Crystal  Space group  Method  Result
KNa2GdI6  C2  r²SCAN+rVV10  V/N 42.0 Å3/atom
Sb₂TeO₆  C2/c, no. 15  hybrid DFT (HSE06)  calculated E_g 2.96 eV
Ni₃O₂(BO₃)  Pbam, no. 55  hybrid DFT (HSE06)  E_form -1.70 eV atom⁻¹
ThCo2Sn2  P4/nmm  DFT (r2SCAN)  site magnetic moment (max.) 1.36 μB; μ_0M 0.00 T; absolute value of the spin polarization at E_F 0.00 %